Task: estimate the LDA on r2SCAN+rVV10 geometries result for a free-standing (101) film of 6 cation layers cut from anatase (I41/amd) TiO2 (2×1 cell, bare, doped with 2 Sm for Ti and 1 O vacancy per 39 Å² cell, dopants in the second cation layer) (remark: the same calculation in r2SCAN+rVV10 missed its lab check).
Answer: energy of segregation from the centre of the film (negative if favourable) -0.194 eV per Sm